Calculated properties

We ran self-consistent phonons (a learned potential corrected by r2SCAN+rVV10, on DFT's structure as the potential relaxed it when warm) on NaScTe2 (R-3m, rhombohedral) and found that its volume at 300 K by SCPH in a potential corrected to r2SCAN is 28.94 Å³ per atom and its anharmonicity σ at 300 K by SCPH in a potential corrected to r2SCAN+rVV10 is 0.24.